First-principles data

| compound | space group | case | theory | remark | result |
|---|---|---|---|---|---|
| RuO3 adsorbate on Ru(10-11) | - | - | r2SCAN+rVV10//rev-vdW-DF2 | the same calculation in rev-vdW-DF2 missed its lab check | E_ads (negative if bound) -6.41 eV; formation energy relative to Ru(s), H2O(g) and H2(g) 0.30 eV |
| orthorhombic Hf0.5Zr0.5O2 slab between the (111) surfaces of two TiN electrodes, with a further 5.6 O atoms per square nanometre | - | mean line of the regular O atoms 3 to 5.5 Å from the metal in the orthorhombic Hf0.5Zr0.5O2 in a stack | r2SCAN ΔSCF | one small model of the interface; the oxide has a head-to-head domain wall; the oxide's binding energies are probably too high | binding energy of the oxygen 1s core level from the Fermi energy, calibrated using one experimental line 531.78 eV |
| Ir(111) surface carrying 3.9 adsorbed fluorine atoms per nm², with no termination before adsorption | - | 0.76 nm² cell | r2SCAN+rVV10 | from a provisional projection | mean ICOHP in the starting surface of the iridium–iridium back bonds that remain intact, surface Ir subsequently bonded to 1 added F -1.53 eV; back-bond strength as mean ICOHP after modification, intact Ir–Ir bonds of surface Ir bonded to 1 added F -1.44 eV |
| InPtSc | No. 189 | r2SCAN structure | HSE06 + Boltzmann transport with a constant mean free path | not checked against measurements | transverse orbital magnetoresistance Δρ/ρ at Bλ = 100 T nm (averaged over three axes) 1.4 %; transverse orbital magnetoresistance Δρ/ρ at Bλ = 1000 T nm (averaged over three axes) 29 %; longitudinal orbital magnetoresistance Δρ/ρ at Bℓ = 100 T nm, averaged over three axes 0.66 %; longitudinal orbital magnetoresistance Δρ/ρ at Bℓ = 1000 T nm, averaged over three axes 10 % |
| tetragonal P42/nmc HfO2 with Er substituting 6.25% of the cation sites and charge-compensating vacancies on 1.56% of the O sites | - | stress-free, one quasi-random Hf30Er2O63 cell | HSE06 on r2SCAN+rVV10 geometries | not checked against measurements; 4f levels left out | offset of the highest occupied level from that of the polar Pca2_1 phase, aligned at the anions -0.10 eV; CBO with respect to the polar Pca21 phase, aligned at the anions 1.04 eV |
| Si | - | (Pt_{Si}–F_{i}) defect complex, charge -1, C1 but nearly Cs symmetry, atom: the defect's F, with 1 Si as neighbours | r2SCAN | further local modes may be missing | highest local vibrational mode (LVM) frequency with only this atom allowed to move 605 cm^-1; Einstein-oscillator wavenumber ν̃_E for one atom vibrating along its second-stiffest axis in an otherwise rigid lattice 198 cm^-1; lowest principal Einstein frequency of the atom with the rest of the lattice held fixed 129 cm^-1 |
| monoclinic HfO2 | - | Hf_{i}, charge +1, spin 1/2, about C1 symmetry, nucleus: O with 4 Hf at 2.11 to 2.25 Å, 2.24 Å from the atom with the most spin | r2SCAN on HSE06 geometries | - | ¹⁷O CQ 2.00 MHz; site spin magnetisation (Voronoi-cell integration) 0.036 electrons |
| an extra Na atom in amorphous ZrSiO4 | - | charge +1, Fermi level at mid-gap, mean over cells' lowest sites | PBEsol on r2SCAN geometries | not checked against measurements; a learned potential made the glass | solution energy referenced to bulk Na -2.61 eV; solution energy (atomic Na reference) -3.76 eV |
| Ti(OMe)4 adsorbed on TiN(111), with a full layer of NH in the places of the next N | - | coverage 1.08 per nm², intact | r2SCAN+rVV10 | an idealized termination | shortest N-H···O hydrogen bond length, from surface H to acceptor O 2.13 Å; largest-magnitude change in Ti-O bond length on adsorption (signed) 0.012 Å |
| Tl5Sr3 | No. 63 | r2SCAN structure, axes b < a < c | r2SCAN + Boltzmann transport with a constant mean free path | this method missed its lab check | apparent carrier concentration from the magnitude of the mean Hall coefficient at 295 K 2.12 ×10²² cm⁻³; μH/λ at 295 K (mean free path λ in nm) 0.971 cm2/V·s |
| reaction Cu(cod)* → Cu(cyclo[CCH2CH2CHCHCH2CH2CH])* + H* on Al-terminated θ-CuAl2(001) | - | cod: 1,5-cyclooctadiene | harmonic transition-state theory on rev-vdW-DF2 | this method missed its lab check on barriers | log10 kf(200 °C) in s⁻¹ 3.3; log10 kf(300 °C) in s⁻¹ 5.0; log10 kf(400 °C) in s⁻¹ 6.3 |
| gaseous ZnH | - | name: zinc monohydride | ωB97X-D3(BJ) | - | d(Zn–H) 1.609 Å |
| 2L α-In2Se3 (AcBbA/BcCaB, tetrahedral sides inward) | - | sites lettered from the bottom, anions in capitals | optB86b-vdW | not checked against measurements; a layer's own planes slip at some shifts, so it may keep its form only by symmetry | valence band edge referenced to the upper vacuum level -6.437 eV; conduction-band minimum (CBM) measured from the upper-surface vacuum level -5.947 eV |
| the asymmetric 33.6° grain boundary (-2 -13 5)/(-3 -3 2) (Σ33) in CsCl-type IrAl | - | - | PBEsol + Landauer transport | the same calculation in r2SCAN missed its lab check on pure metals' clean boundaries; a lower structure may exist; a form of nearly equal energy has another resistance; may not be converged | RA product 7.71 fΩ m²; mean electron reflectance with the (-2 -13 5) grain as the incident side 71.9 %; mean electron reflectance with the (-3 -3 2) grain as the incident side 71.2 %; Landauer conductance per unit area 0.09274 ×10¹⁵ S/m² |
| amorphous In-Ga-Zn oxide (In:Ga:Zn = 1:3:2) | - | Ga atom (with a share of the trapped electrons; neighbours O at 1.88, 1.90 and 2.03 Å; nearest metal Zn at 2.47 Å; 1.57 Å from the defect) at an O vacancy holding one H (charge -1; as H on metal; the missing O was bonded to 1 Ga and 3 Zn; nearest metals Ga at 1.6 Å, Zn at 1.6 Å, Ga at 2.0 Å, Ga at 3.2 Å and Ga at 3.3 Å) | HSE06 on r2SCAN geometries | such values missed their lab check; a learned potential made the glass; it may ionize in a larger cell; metals trap two of the electrons, and in HSE06 such forms are almost never as stable as charge +1; the sign means little, as η is near 1 | nuclear quadrupole coupling constant C_Q of ⁷¹Ga -22.9 MHz; electric-field-gradient (EFG) asymmetry η 0.87 |
| InN | - | nitrogen vacancies, charge +3, no free-carrier scattering, averaged over directions | r2SCAN + T-matrix and Boltzmann transport | this method missed its lab check on dopants that give free carriers; the defect's scattering is probably a little low; a lower structure may have been missed; this charge state may not be the stable one | critical defect density nc for a 10% loss of lattice thermal conductivity (LTC) at 300 K 2.5e+18 cm⁻³; critical defect density nc for a 50% loss of lattice thermal conductivity (LTC) at 300 K 3.9e+19 cm⁻³ |
| Pd5GaP | P4/mmm | r2SCAN structure | HSE06 | the lattice has imaginary phonons at 295 K in one or more functionals | Fermi velocity averaged over the Fermi surface 8.72 ×10⁵ m/s |
| CuHf4P | No. 124 | r2SCAN structure | PBEsol + Boltzmann transport with a constant mean free path | the same calculation in r2SCAN missed its lab check | low-field ordinary Hall constant at 295 K for a field applied along the a direction (positive if hole-like) 0.044 ×10⁻¹⁰ m³/C; RH (ordinary, B → 0, B ∥ c, T = 295 K, negative if electron-like) 2.16 ×10⁻¹⁰ m³/C; orientationally averaged weak-field ordinary Hall coefficient at 295 K 0.748 ×10⁻¹⁰ m³/C |
| YAG (Y3Al5O12) | Ia-3d | Ga on Y's site | r2SCAN with HSE06 band edges | a further charge may be stable | highest stable charge state 1 e; lowest value of q among the stable charge states -2 e |
| the reactant complex of the gas-phase protolysis Al(CH3)3 + HN(CH3)2 → Al(N(CH3)2)(CH3)2 + CH4 | - | singlet | ωB97X-D3(BJ) | - | Al–C distance (bond broken in the reaction) 1.98 Å; Mayer bond index of the Al-C bond that the reaction cleaves 1.03; H–N distance (bond broken in the reaction) 1.02 Å; Mayer bond index of the H-N bond that the reaction cleaves 0.94; r(Al–N) for the bond made in the reaction 2.07 Å; aluminum-nitrogen bond order from Mayer analysis for the bond that the reaction forms 0.46 |
| amorphous InGaZnO4 (cooled at 270 K/ps) | - | O atom (bonded to 1 Ga and 2 Zn; to 1 In, 1 Ga and 2 Zn without the defect; 2.70 Å from the defect) at interstitial H (charge -1; as a hydroxyl; nearest metals Ga at 2.5 Å, Ga at 2.6 Å, Zn at 2.6 Å, Ga at 2.8 Å and Zn at 2.9 Å) | HSE06 on r2SCAN geometries | such values missed their lab check; a learned potential made the glass; it may ionize in a larger cell; metals trap two of the electrons, and in HSE06 such forms are almost never as stable as charge +1 | ¹⁷O quadrupolar coupling constant C_Q -3.50 MHz |
| gas-phase reaction [La(iPr)3]2 → 2 La(iPr)3 | - | - | PBE0-D3(BJ) | not checked against measurements | enthalpy of dissociation at 298 K 151.1 kJ/mol; ΔS(298 K, 1 bar) for the reaction 207 J/(mol K) |
| the aqueous equilibrium [Ni(H2O)6]²⁺ + C2F3O2⁻ ⇌ [Ni(C2F3O2)(H2O)5]⁺ + H2O | - | ligand, in any protonation state: trifluoroacetate | r2SCAN-D4/SMD//B3LYP-D4 with no outer waters | the same calculation in ωB97M-V/SMD missed its lab check; the method's mean absolute error on like measurements is 8.8 log units | log10 of the stability constant at 25 °C 4.2 |
| wurtzite AlN with Y on 16.7% of the cation sites, with the dopants filling adjacent basal planes in turn | - | stress-free, Al40Y8N48 cell | r2SCAN | the same calculation in r2SCAN+rVV10 missed its lab check | piezoelectric coupling coefficient kt^2 5.5 % |